[r²SCAN] Tl2MnF4 (I4/mmm): magnetic moment = 0.71 μB/atom
[r²SCAN] FeSnAl (I4mm): magnetic moment = 0.34 μB/atom
[DFT-LDA] MnTeS2 (R-3m), -1% biaxial strain in the (0001) plane: magnetic moment = 0.47 μB/atom
[PBEsol+SOC] LiTmNiSn (F-43m): magnetic moment = 0.36 μB/atom
[GGA-PBEsol] Ta3FePt (Cmme), on the lattice of Ta3FeNi: magnetic moment = 0.33 μB/atom
[HSE] Co3Ni5 (I-4m2), on the lattice of Rh3Ni5: magnetic moment = 1.25 μB/atom
[PBE0] RbFeGaF6 (P312), +2.4% shear strain between [0001] and [1-100]: magnetic moment = 0.44 μB/atom
[GGA-PBEsol] Nb3CrN4 (R-3m) (remark: doubtful): magnetic moment = 0.26 μB/atom
[HISS] Ca2V3O8 (C2/m), -1.5% biaxial strain in the (001) plane: magnetic moment = 0.23 μB/atom
[LAK] MgNiO2 (P4/mmm): magnetic moment = 0.50 μB/atom
[HSE12s] Mn2B3 (Cmcm), spins ferromagnetic: magnetic moment = 1.19 μB/atom
[SOGGA11] gamma′-TiCo3, +1.6% uniaxial strain along [111]: magnetic moment = 0.69 μB/atom
[r²SCAN] Co5Ni (Cmmm), +1.6% uniaxial strain along [100]: magnetic moment = 1.67 μB/atom
[r²SCAN] Al5MoRh4 (P4/mmm), on the lattice of Ti5MoRh4: magnetic moment = 0.14 μB/atom
[PBEsol+SOC] VSnSe2Te2 (P2/m) (remark: not the ground state): magnetic moment = 0.14 μB/atom
[HSEsol] CrAl (Pm-3m): magnetic moment = 0.00 μB/atom
[GGA-PBEsol] CrIr3 (P63/mmc), +1.5% uniaxial strain along [0001]: magnetic moment = 0.13 μB/atom
[HSE] La2FeO4 (Fmmm): magnetic moment = 0.57 μB/atom
[HSE] Fe6PtPdNi2 (P4mm), -4.5% biaxial strain in the (001) plane: magnetic moment = 2.03 μB/atom
[BEEF-vdW] FePd6Ni2 (Fmmm), +1.2% biaxial strain in the (001) plane: magnetic moment = 0.72 μB/atom
[r²SCAN] Fe2S3N (C2/m), C2/m order with 0% unlike pairs: magnetic moment = 0.17 μB/atom
[GGA-PBEsol] BaIrSiO6 (P312), +4.5% shear strain between [0001] and [11-20]: magnetic moment = 0.14 μB/atom
[r²SCAN] TiBi2FeO6 (R-3), -3% biaxial strain in the (0001) plane: magnetic moment = 0.40 μB/atom
[HSE06+D3(BJ)] TiVSn2S8 (P2/m), -1% biaxial strain in the (001) plane: magnetic moment = 0.08 μB/atom
[GGA-PBEsol] HfNb5CrN7 (I4mm): magnetic moment = 0.14 μB/atom
[DFT-LDA] CoNi (Pm-3m): magnetic moment = 1.13 μB/atom; vs measured: CoNi (Fm-3m): saturation moment per atom 1.2 μB (extrapolated to 0 K and infinite field, magnetic induction)
[GGA-PBEsol] tetragonal spinel ZnV2O4, +3% biaxial strain in the (100) plane, other dimensions held: magnetic moment = 0.00 μB/atom
[r²SCAN] TaCrIr6 (P4/mmm): magnetic moment = 0.20 μB/atom
[BEEF-vdW] Fe3Pt (P2/m), on the lattice of Fe3Ni: magnetic moment = 2.06 μB/atom; vs measured: unstrained Fe3Pt (Cu3Au (L1_2) type, ordered, Pm-3m): saturation moment per atom 2.2 μB (extrapolated to 0 K, magnetization)
[SOGGA] NiCl3 (nickel trichloride) (R-3): magnetic moment = 0.25 μB/atom
[vdW-DF-C09] VAu3 (Pm-3m): magnetic moment = 0.85 μB/atom
[MGGAC] Pt3FeNi4 (Pmm2): magnetic moment = 0.93 μB/atom